Crystal & Symmetry & Method & Remark & Result \\
\hline
BaAgAuSnSe4 & C2 & HSE06 & - & electronic permittivity 6.84; refractive index 2.62; birefringence 0.331; reflectance below the gap 0.200; electronic polarisability 35.8 Å³ per formula unit \\
cubic Ho$_{2}$CdS$_{4}$ & Fd-3m & HSE06 & - & electronic permittivity 5.33; refractive index 2.31; birefringence 0.000; reflectance below the gap 0.156; electronic polarisability 24.4 Å³ per formula unit \\
Ag2AlAsSe4 & I-4 & r2SCAN and r2SCAN+rVV10 & has imaginary modes & electronic permittivity 8.98; refractive index 3.00; birefringence 0.033; reflectance below the gap 0.250; electronic polarisability 35.9 Å³ per formula unit; highest polar longitudinal frequency 352 cm-1 \\
rhombohedral In$_{3}$O$_{3}$N & R-3m & HSE06 & - & electronic permittivity 4.79; refractive index 2.19; birefringence 0.054; reflectance below the gap 0.139; electronic polarisability 12.8 Å³ per formula unit \\